LDA predicts that Pb3BaSbSe2Br (space group Immm, orthorhombic) (remark: doubtful: it includes the strain energy of another functional's geometry) has an excess enthalpy over a mechanical mixture of I4/mmm Ba4SbSe2Br and I4/mmm Pb4SbSe2Br of 21.82 meV per atom.

HSE06 gives PbBa3SbSe2Br (space group Immm, orthorhombic) (remark: doubtful: the cell and its end members may not have kept one structure) an excess enthalpy over a mechanical mixture of I4/mmm Ba4SbSe2Br and I4/mmm Pb4SbSe2Br of 6.891 meV per atom.